Calculated properties

crystal	case	functional	remark	electronic reaction energy [eV]	reaction free energy with each gas at 1 bar (200 °C) [eV]	reaction free energy with each gas at 1 bar (300 °C) [eV]	reaction free energy with each gas at 1 bar (400 °C) [eV]
reaction TiCpCl3(g) + 10 SiHCl3(g) → TiSi2(s) + 7 SiCl4(g) + SiCl2(g) + 5/2 C2H4(g) + H2(g) + 3 HCl(g)	-	r2SCAN+rVV10//rev-vdW-DF2	this method missed its lab check, putting depositions too far uphill	5.13	3.42	3.04	2.68
the reaction Ru(MeCp)2(g) + 12 HCOOH(g) → Ru(s) + 24 CO(g) + 19 H2(g)	-	RPBE//rev-vdW-DF2	this method missed its lab check, putting depositions too far uphill	25.29	0.36	-3.80	-7.99
the reaction Ir(CH2CHCHCH2)Cp(g) + N2H4(g) → Ir(s) + 9/2 C2H2(g) + 3 H2(g) + N2(g)	-	r2SCAN+rVV10//rev-vdW-DF2	this method missed its lab check, putting depositions too far uphill	9.38	3.66	2.69	1.70
reaction Mo(PhEt)2(g) → Mo(s) + 3/2 cyclo[C(CHCH2)CHCHCHCHCH](g) + 2 C2H4(g)	PhEt: ethylbenzene	rev-vdW-DF2	this method missed its lab check, putting depositions too far uphill	1.72	-0.67	-1.13	-1.58